Computed values

With PBEsol, we obtain for S at the bcc Mo Σ13 (431)[-111] symmetric tilt boundary (1 solute atom per 1.01 nm²) (remark: the same calculation in r2SCAN missed its lab check) an energy change on moving the solute from a substitutional site in bulk Mo to the most stable segregation site of -1.81 eV.